{"compound": "gaseous Ni(OH)(Me-amd)⁻", "system": "doublet, anion of: (N,N'-dimethylacetamidinato)(hydroxo)nickel", "method": "ωB97X-D3(BJ)", "vibrational zero-point energy [eV]": 3.849}
{"compound": "gaseous Ir(cod)", "system": "name: (1,5-cyclooctadiene)iridium", "method": "ωB97X-D3(BJ)", "vibrational zero-point energy [eV]": 4.970}